Task: estimate the EAM (force field) result for Fe5Pt4Ni4 intermetallic (I4/m).
Answer: K0 183 GPa

Q: What does PET-OMat-S (machine-learned potential) give for indium palladium bismuth antimonide (InPd4BiSb2) (P1)?
A: The K0 is 92 GPa.

Q: What does HSE12 give for Ta2Cr intermetallic (I4/mmm)?
A: The K0 is 217 GPa.

Q: What does PET-MAD-S 1.6+D3(BJ) (machine-learned potential) give for zirconium titanium tin selenide (Zr2TiSn2Se10) (P3m1)?
A: The K0 is 36 GPa.